Crystal, Case, Functional, Remark, Long-range migration barrier from the deepest site (charge +2) [eV]
"low-density a-InGaZnO4 containing one V_O, ρ = 5.24 g cm⁻³", "sample #4, 168 atoms", HSE06, a learned potential made the glass; not checked against measurements, 1.77